formula & symmetry & theory & dense-line contrast of the mask [%] & mask-induced best-focus difference between two pitches [nm] \\
\hline
Mn2Ni8Ga3Al2Si & R-3m & Meep, on r2SCAN & 96.2 & 5.8 \\
BaReOs3Si4 & P21/m & Meep, on r2SCAN & 97.0 & 5.2 \\